Simulation summary

r²SCAN gives C migration by the interstitial mechanism in RuO2 (space group P42/mnm) (remark: not checked against measurements; run without spin, though r2SCAN would give the crystal moments; one hop wasn't confirmed by a DFT saddle, so a barrier may be higher) an activation energy for migration along [001] neglecting zero-point energy of 1.03 eV and a migration energy Em along [001] including zero-point energy of 1.00 eV.